DFT results

Task: estimate the r2SCAN+rVV10 result for amorphous C53Si47 at 2.406 g/cm³ (remark: a learned potential made the glass).
Answer: Young's modulus 208 GPa, average nearest-neighbor bond length 1.917 Å, formation energy per atom (E_form) 0.334 eV/atom and pressure (−Tr(σ)/3) -11 GPa